Calculated properties

DFT (r2SCAN) predicts that Ba₂SrAg₂ (space group P4/mbm) has an absorption of a small sphere in water (400 to 700 nm) of 38 μm²/μm³ and an absorption of a small sphere in water (700 to 1350 nm) of 6.8 μm²/μm³. DFT (r2SCAN) gives CeRu2B2 (space group Fddd) an absorption of a small sphere in water (400 to 700 nm) of 12 μm²/μm³ and an absorption of a small sphere in water (700 to 1350 nm) of 4.3 μm²/μm³.